According to r2SCAN ΔSCF on r2SCAN+rVV10 geometries, a surface Ru atom (bonded to 9 Ru, and to Zn of the adsorbate; 0.1 Å above the adsorbate-free surface's top heavy atom; one of 2 alike) beside intact adsorbed ZnMe2 on clean Ru(0001) surface (coverage = 0.99/nm2) (remark: its lab check passed, but had no case like this; at best metastable, as a reacted form is lower) has a core-level Ru 3d5/2 binding energy (from the Fermi level, calibrated to one measured line) of 279.72 eV, a core-level Ru 3d5/2 binding-energy shift (relative to the substrate's own line) of -0.28 eV, an initial-state part of the Ru 3d5/2 shift (relative to the substrate's own line) of -0.24 eV and a final-state (screening) part of the Ru 3d5/2 shift (relative to the substrate's own line) of -0.04 eV.
At the r²SCAN level, an O vacancy with added OH near the interface of SiO2 on Si0.75Ge0.25(001) strained to Si (0.3 Å from interface 1 on the Si<sub>0.75</sub>Ge<sub>0.25</sub> side) (remark: one site in one model; a lower structure may be missing; not checked against measurements) shows a binding energy (positive if bound) relative to a free OH radical (Fermi level at the VBM of Si0.75Ge0.25) of 4.48 eV, a binding energy (positive if bound) relative to a free OH radical (Fermi level at mid-gap of Si0.75Ge0.25) of 4.20 eV and a binding energy (positive if bound) relative to a free OH radical (Fermi level at the CBM of Si0.75Ge0.25) of 3.91 eV.
At the PBEsol ΔSCF on r2SCAN+rVV10 geometries level, an N atom (in a molecule with no bond to the surface; bonded to 3 C; one of 2 alike) of intact adsorbed 1,3-dimethylimidazol-2-ylidene on α-cristobalite SiO<sub>2</sub>(101) slab terminated by 2.4 Me3SiO and 2.4 OH groups per nm² of surface (coverage = 0.61/nm2) (remark: its lab check passed, but had no case like this; one of several forms of this termination) shows a core-level N 1s binding energy (from the vacuum level of the adsorbate-free surface, calibrated to one measured line) of 406.00 eV.
At the r²SCAN level, an O atom (bonded to 1 In, 1 Ga and 1 Zn; 3.97 Å from the defect) at an O vacancy holding one H (charge +1; as H on metal; the missing O was bonded to 2 In and 1 Ga; nearest metals Ga at 1.9 Å, In at 2.3 Å, In at 2.3 Å, Zn at 3.0 Å and In at 3.7 Å) in a-In–Ga–Zn–O with cation ratio In:Ga:Zn = 1:2:1 (remark: not checked against measurements; a learned potential made the glass; without the cell's charged background, about 0.2 eV higher per unit of positive charge; with the core hole its sign may differ) shows an initial-state O 1s binding-energy shift (relative to its element's mean in the defect-free film) of -0.17 eV and an initial-state O 1s binding-energy shift (relative to the same atom without the defect) of -0.01 eV.
According to r2SCAN+rVV10//rev-vdW-DF2, the reaction cyclo[CCCCCHCH]* → CCCHCHCC* on Si/Ti-terminated Ti5Si3(0001) (remark: not checked against measurements; run without spin, with rev-vdW-DF2's change with spin added; the program warned about an electronic state) has a reaction energy (each species adsorbed separately) of -0.56 eV.
At the r2SCAN+rVV10 level, a gain peak (mostly the antisymmetric deformation of CH3 bonded to Si) in the infrared difference spectrum (after less before, reacting groups only, field normal to the surface, 20 cm-1 line width) of the step SiH3CH3(g) → SiH2CH3* + H* (at the two atoms of one dimer (bare Si and bare Si)) on clean Si(001)-2×1 (2.4 nm² cell) (remark: not checked against measurements; the product may have lower forms) shows an infrared intensity gained (per cell, as that of one line of the same height) of 3.0 km/mol.
At the PBEsol on HSE06 geometries level, a pair made of La on the Zr site and N on the O site in monoclinic ZrO<sub>2</sub> (charge +3, spin 1/2, on the O site with 3 Zr at a mean 2.09 Å, about C1 symmetry, nucleus: O with 1 N at 1.34 Å, 2 Zr at 2.19 to 2.44 Å and 1 La at 2.40 Å, 1.34 Å from the atom with the most spin) shows an isotropic ¹⁷O hyperfine coupling a of -6.44 MHz, an axial ¹⁷O hyperfine coupling b (A∥ = a + 2b) of -27.8 MHz, a quadrupole coupling eQVzz/h of ¹⁷O of -10.9 MHz and a net spin on the atom (in its Voronoi cell) of 0.162 electrons.
According to optB86b-vdW, a parallel bilayer of GaSe-type InS on SnSe2 in AbC AbbA stacking (sites lettered from the bottom, anions in capitals, strained to a common lattice) (remark: not checked against measurements) has an electrostatic potential step (vacuum above minus below) of 8.6 mV, an interlayer shear mode of rigid layers of 16.1 cm-1 and an interlayer breathing mode of rigid layers of 25.8 cm-1.
At the r2SCAN on HSE06 geometries level, a pair made of C on the O site and Ge on the Ga site in beta-Ga<sub>2</sub>O<sub>3</sub> (space group C2/m, no. 12) (charge 0, spin 1/2, on the Ga site with 4 O at a mean 1.84 Å and the O site with 3 Ga at a mean 1.87 Å, about C1 symmetry, nucleus: Ga with 1 C at 1.93 Å and 5 O at 1.97 to 2.20 Å, 1.93 Å from the atom with the most spin) (remark: the isotropic part lacks core polarization; in a test radical the isotropic part was over 25% off the all-electron value) shows an isotropic ⁶⁹Ga hyperfine coupling a of -205 MHz and an axial ⁶⁹Ga hyperfine coupling b (A∥ = a + 2b) of 4.84 MHz.
According to r²SCAN, an In atom (bonded to 5 O; to 4 O without the defect; 3.90 Å from the defect) at an O vacancy holding one H (charge -1; as H on metal; the missing O was bonded to 2 In and 2 Ga; nearest metals Ga at 1.8 Å, In at 2.3 Å, In at 2.6 Å, Ga at 3.4 Å and Ga at 3.5 Å) in indium gallium oxide (amorphous, 3 In per 1 Ga) (remark: not checked against measurements; a learned potential made the glass; the structure isn't a minimum in HSE06; it may ionize in a larger cell; metals trap two of the electrons, and in HSE06 such forms are almost never as stable as charge +1; includes a lasting rearrangement of the glass; without the cell's charged background, about 0.2 eV higher per unit of positive charge; with the core hole its sign may differ) has an initial-state In 1s binding-energy shift (relative to its element's mean in the defect-free film) of 0.23 eV and an initial-state In 1s binding-energy shift (relative to the same atom without the defect) of -0.02 eV.
At the HSE level, Se_N at a two-Si-backed N dangling-bond site near the interface of Si<sub>3</sub>N<sub>4</sub> with the polar faces of GaN (amorphous Si<sub>3</sub>N<sub>4</sub> on GaN(0001) (Ga face), interface no. 1, 5.4 Å from the interface into the Si<sub>3</sub>N<sub>4</sub>) (remark: one site in one model; a metastable level; the defect moves or rebonds away from this site; this method missed its lab check) shows a transition level above valence band of GaN (+2/+1) of 2.04 eV.
According to rev-vdW-DF2, a parallel bilayer of CdI2-type ZnBr2 on ZrSe2 midway between AbC AbC and AbC BcA stacking (anion positions in capital letters, lowest plane first, strained to remove the lattice mismatch) (remark: not checked against measurements) has an electrostatic potential step (vacuum above minus below) of 98.2 mV.